DFT results

single-layer Sb2Te3 contacted by AuIn2(111)
functional: r²SCAN+rVV10
unrelaxed work of separation: 0.480 J/m²
spacing: 2.76 Å
work function of the contact: 4.13 eV
change of vacuum level on adding the sheet: 0.144 eV

single-layer WSe2 contacted by 1T-TaSe2
functional: r²SCAN+rVV10
unrelaxed work of separation: 0.301 J/m²
spacing: 3.43 Å
work function of the contact: 4.84 eV

single-layer α-In2Se3 (tetrahedral In down) contacted by Mo(100)
functional: r²SCAN+rVV10
remark: the sheet didn't stay whole
unrelaxed work of separation: 5.19 J/m²
spacing: 1.70 Å
work function of the contact: 3.93 eV
change of vacuum level on adding the sheet: 1.44 eV

single-layer PdSe2 contacted by Bi(0001)
functional: r²SCAN+rVV10
unrelaxed work of separation: 0.415 J/m²
spacing: 2.66 Å
work function of the contact: 4.23 eV
change of vacuum level on adding the sheet: 0.328 eV

single-layer GaS contacted by Pt(111)
functional: r²SCAN+rVV10
unrelaxed work of separation: 0.783 J/m²
spacing: 2.40 Å
work function of the contact: 5.88 eV
change of vacuum level on adding the sheet: -1.25 eV

single-layer ZrSe3 contacted by NbC(100)
functional: r²SCAN+rVV10
remark: the sheet didn't stay whole
unrelaxed work of separation: 1.21 J/m²
spacing: 2.96 Å
work function of the contact: 3.75 eV
change of vacuum level on adding the sheet: 1.43 eV

single-layer Bi2Te3 contacted by Pb(111)
functional: r²SCAN+rVV10
unrelaxed work of separation: 0.421 J/m²
spacing: 3.27 Å
work function of the contact: 3.83 eV
change of vacuum level on adding the sheet: 0.419 eV

monolayer PdSe2 on Ca2N
functional: r²SCAN+rVV10
remark: the sheet didn't stay whole
unrelaxed work of separation: 2.57 J/m²
spacing: 2.46 Å
work function of the contact: 3.59 eV
change of vacuum level on adding the sheet: 1.26 eV